gaseous AsOCl, name: chlorooxoarsenic by ωB97X-D3(BJ) -> As–O interatomic distance 1.598 Å, As–Cl interatomic distance 2.180 Å, Cl–As–O valence angle 106 °
gaseous As(OEt)3⁺, doublet, cation of: triethoxyarsine by ωB97X-D3(BJ) -> center–ligand internuclear distance R(As–O) 1.713 Å, ∠O–As–O 106 °
gaseous AsOI2⁻, singlet, anion of: diiodooxoarsenic by ωB97X-D3(BJ) -> As–O interatomic distance 1.623 Å, center–ligand internuclear distance R(As–I) 2.696 Å, ∠I–As–I 96 °, I–As–O valence angle 105 °
gaseous AsO2Cl⁻, doublet, anion of: chlorodioxoarsenic by ωB97X-D3(BJ) -> center–ligand internuclear distance R(As–O) 1.647 Å, As–Cl interatomic distance 2.316 Å, Cl–As–O valence angle 106 °, ∠O–As–O 121 °